DFT results

- Ti(OiPr)4 adsorbed on bare wurtzite ZnO(10-10), coverage 0.54 per nm², intact: r2SCAN+rVV10 substrate deformation energy E_def,sub 0.90 eV, adsorbate distortion energy 2.37 eV, interaction energy of adsorbate and substrate frozen in their adsorbed geometries -6.97 eV, nonlocal dispersion contribution to the adsorption energy -1.08 eV
- acetic acid adsorbed on bare monoclinic ZrO2(001), coverage 0.93 per nm², intact: r2SCAN+rVV10 (remark: the surface is metastable, as it has a lower form; a bond of the surface opens) substrate deformation energy E_def,sub 1.43 eV, adsorbate distortion energy 2.69 eV, interaction energy of adsorbate and substrate frozen in their adsorbed geometries -6.87 eV, nonlocal dispersion contribution to the adsorption energy -0.37 eV
- 1,3-C4F6 on bare palladium(111), coverage 0.95 per nm², intact: r2SCAN+rVV10 substrate deformation energy E_def,sub 0.09 eV, adsorbate distortion energy 5.59 eV, interaction energy of adsorbate and substrate frozen in their adsorbed geometries -8.45 eV, nonlocal dispersion contribution to the adsorption energy -0.70 eV
- HBr on fluorinated MgO(111) carrying 13.1 bridge-bonded F per nm², coverage 1.09 per nm², intact: r2SCAN+rVV10 substrate deformation energy E_def,sub 0.01 eV, adsorbate distortion energy 0.00 eV, interaction energy of adsorbate and substrate frozen in their adsorbed geometries -0.15 eV, nonlocal dispersion contribution to the adsorption energy -0.09 eV, ΔZPE_ads 0.02 eV, highest adsorbate harmonic frequency 2606 cm-1
- N₂H₄ on Si(111) terminated by one Cl atom per surface Si atom, coverage 0.87 per nm², intact: r2SCAN+rVV10 substrate deformation energy E_def,sub 0.00 eV, adsorbate distortion energy 0.00 eV, interaction energy of adsorbate and substrate frozen in their adsorbed geometries -0.22 eV, nonlocal dispersion contribution to the adsorption energy -0.11 eV, ΔZPE_ads 0.02 eV, highest adsorbate harmonic frequency 3547 cm-1
- SiMe3Cl adsorbed on AlN(0001), with three F for every four top Al atoms, coverage 1.00 per nm², intact: r2SCAN+rVV10 (remark: the slab has an unscreened polarization field; at best metastable, as a reacted form is lower in r2SCAN+rVV10; a bond of the surface opens) substrate deformation energy E_def,sub 1.59 eV, adsorbate distortion energy 0.61 eV, interaction energy of adsorbate and substrate frozen in their adsorbed geometries -4.06 eV, nonlocal dispersion contribution to the adsorption energy -0.52 eV
- CH₄ on Ge(111) terminated by one H atom per surface Ge atom, coverage 0.80 per nm², intact: r2SCAN+rVV10 substrate deformation energy E_def,sub 0.00 eV, adsorbate distortion energy 0.00 eV, interaction energy of adsorbate and substrate frozen in their adsorbed geometries -0.09 eV, nonlocal dispersion contribution to the adsorption energy -0.07 eV, ΔZPE_ads 0.02 eV, highest adsorbate harmonic frequency 3144 cm-1
- Hf(NMe2)4 adsorbed on amorphous Ta2O5 with 4.7 OH per nm², coverage 0.79 per nm², intact: r2SCAN+rVV10 (remark: one small patch, and a learned potential made the glass; the surface is metastable, as it has a lower form; at best metastable, as a reacted form is lower in r2SCAN+rVV10) substrate deformation energy E_def,sub 1.46 eV, adsorbate distortion energy 1.11 eV, interaction energy of adsorbate and substrate frozen in their adsorbed geometries -4.68 eV, nonlocal dispersion contribution to the adsorption energy -0.67 eV
- SiMe3Cl adsorbed on GaN(10-10), with one OH on each top Ga and one H on each top N, coverage 1.01 per nm², intact: r2SCAN+rVV10 (remark: at best metastable, as a reacted form is lower in r2SCAN+rVV10) substrate deformation energy E_def,sub 0.08 eV, adsorbate distortion energy 0.02 eV, interaction energy of adsorbate and substrate frozen in their adsorbed geometries -0.65 eV, nonlocal dispersion contribution to the adsorption energy -0.35 eV
- 1,3-C4F6 on bare tantalum(110), coverage 0.81 per nm², intact: r2SCAN+rVV10 (remark: at best metastable, as a reacted form is lower in r2SCAN+rVV10) substrate deformation energy E_def,sub 0.03 eV, adsorbate distortion energy 0.04 eV, interaction energy of adsorbate and substrate frozen in their adsorbed geometries -0.62 eV, nonlocal dispersion contribution to the adsorption energy -0.40 eV
- WF₆ adsorbed on a clean amorphous HfO₂ surface, coverage 0.84 per nm², intact: r2SCAN+rVV10 (remark: one small patch, and a learned potential made the glass; at best metastable, as a reacted form is lower in r2SCAN+rVV10; a bond of the surface opens) substrate deformation energy E_def,sub 5.25 eV, adsorbate distortion energy 5.22 eV, interaction energy of adsorbate and substrate frozen in their adsorbed geometries -13.27 eV, nonlocal dispersion contribution to the adsorption energy -0.45 eV
- MoCl₅ adsorbed on the clean Ti(0001) surface, coverage 0.84 per nm², intact: r2SCAN+rVV10 (remark: the slab's magnetism is unchecked; the slab's magnetism is probably much exaggerated; at best metastable, as a reacted form is lower in r2SCAN+rVV10) substrate deformation energy E_def,sub 0.39 eV, adsorbate distortion energy 2.09 eV, interaction energy of adsorbate and substrate frozen in their adsorbed geometries -11.34 eV, nonlocal dispersion contribution to the adsorption energy -0.74 eV, ΔZPE_ads 0.02 eV, highest adsorbate harmonic frequency 335 cm-1
- Mo(CO)₆ on rutile TiO₂(110) with a chlorinated surface of 2.6 terminal and 2.6 bridging Cl per nm², coverage 0.87 per nm², intact: r2SCAN+rVV10 substrate deformation energy E_def,sub 0.11 eV, adsorbate distortion energy 0.06 eV, interaction energy of adsorbate and substrate frozen in their adsorbed geometries -1.05 eV, nonlocal dispersion contribution to the adsorption energy -0.51 eV
- RuCp2 adsorbed on amorphous Si3N4 with 4.3 F and 4.3 NH per nm², coverage 0.86 per nm², intact: r2SCAN+rVV10 (remark: one small patch, and a learned potential made the glass; the surface is metastable, as it has a lower form) substrate deformation energy E_def,sub 0.01 eV, adsorbate distortion energy 0.01 eV, interaction energy of adsorbate and substrate frozen in their adsorbed geometries -0.66 eV, nonlocal dispersion contribution to the adsorption energy -0.44 eV
- MoO₂Cl₂ on the bare GaSb(110) surface, coverage 0.63 per nm², intact: r2SCAN+rVV10 substrate deformation energy E_def,sub 0.48 eV, adsorbate distortion energy 1.34 eV, interaction energy of adsorbate and substrate frozen in their adsorbed geometries -3.12 eV, nonlocal dispersion contribution to the adsorption energy -0.41 eV, ΔZPE_ads 0.01 eV, highest adsorbate harmonic frequency 1008 cm-1
- C₂H₄ on θ-TaN(0001) with a full NH layer in place of the next N layer, coverage 1.12 per nm², intact: r2SCAN+rVV10 (remark: an idealized termination) substrate deformation energy E_def,sub 0.01 eV, adsorbate distortion energy 0.00 eV, interaction energy of adsorbate and substrate frozen in their adsorbed geometries -0.24 eV, nonlocal dispersion contribution to the adsorption energy -0.16 eV, ΔZPE_ads 0.03 eV, highest adsorbate harmonic frequency 3208 cm-1
- SiH₂I₂ adsorbed on 4H-SiC(0001) with monolayer H termination of the top Si atoms, coverage 1.02 per nm², intact: r2SCAN+rVV10 substrate deformation energy E_def,sub 0.00 eV, adsorbate distortion energy 0.00 eV, interaction energy of adsorbate and substrate frozen in their adsorbed geometries -0.31 eV, nonlocal dispersion contribution to the adsorption energy -0.26 eV, ΔZPE_ads 0.01 eV, highest adsorbate harmonic frequency 2259 cm-1